crystal & space group & method & result \\
\hline
NbPd12Au3 & P4/mmm & r2SCAN meta-GGA & density of states at the Fermi energy including spin-orbit interaction 0.85 per eV per atom \\
Li2ZrGeS4 & P2/m & r2SCAN meta-GGA & energy above the ground-state hull 60 meV per atom; cohesive energy (E$_{coh}$) 4.38 eV atom⁻¹; density ρ 3.43 g/cm3 \\
RbK2CrF6 & P21/c & r²SCAN+U shifted to the HSE06 gap & long-wavelength refractive index 1.43; electronic dielectric constant 2.06; 589 nm refractive index 1.44; birefringence Δn at long wavelengths 0.003; refractive-index anisotropy at 589 nm 0.004; V$_d$ 85 \\
LaNi$_2$Al & Pmmn, orthorhombic & r2SCAN meta-GGA & real part of the relative permittivity at 633 nm -4.7; ε$_2$ at 633 nm 17 \\
LaCu$_4$P$_2$ & R-3m, rhombohedral & r2SCAN meta-GGA & L* (CIELAB colour) 74; CIE a* 0.00; yellowness (b*) 5; C*$_{ab}$ 5 \\
In$_3$AlF$_6$ & Immm, orthorhombic & r2SCAN meta-GGA & m$_e$* (DOS) 1.4 m₀; effective conduction band density of states (300 K) 4.3e+19 cm^-3; gap to the next-higher conduction band 0.42 eV; hole mass 3.7 m₀; density of states effective mass of holes 6.6 m₀; valence band effective density of states N$_v$ at 300 K 4.2e+20 cm^-3 \\
Sc$_2$RuSi$_2$ & P4/mbm, tetragonal & r2SCAN meta-GGA & mean Bader effective charge Q$_B$ of Sc 1.54 e; mean Bader effective charge Q$_B$ of Ru -1.09 e; mean Bader effective charge Q$_B$ of Si -0.99 e \\
CuGaSiSe$_4$ & I-4, tetragonal & r2SCAN meta-GGA & Pugh ratio (K/G) 1.67; longitudinal sound velocity v$_L$ 4.09 km s⁻¹; transverse sound velocity 2.36 km s⁻¹; average acoustic velocity 2.62 km s⁻¹; T$_D$ 273 K; minimal lattice thermal conductivity (k$_{min}$) 0.60 W/m-K \\
BaIrZn2Sn & P4/mmm & r2SCAN meta-GGA & plasma frequency ω$_p$ 3.38 eV; root-mean-square Fermi velocity 4.40 ×10⁵ m/s; ρλ 20.4 ×10⁻¹⁶ Ω m² \\
C$_{10}$H$_8$MnO$_6$ & C2/c, monoclinic & r²SCAN+rVV10 & 46 component of the elastic stiffness tensor in Voigt notation -2.8 GPa \\
Sc$_4$SnC$_2$Te & P-6m2, hexagonal & r2SCAN meta-GGA & bulk elastic modulus 102 GPa \\
Sr$_2$AgSi & P2$_1$/m, monoclinic & r2SCAN meta-GGA & width of the hyperbolic frequency range 0.01 eV; interband ε$_2$ averaged over 800–2500 nm 14 \\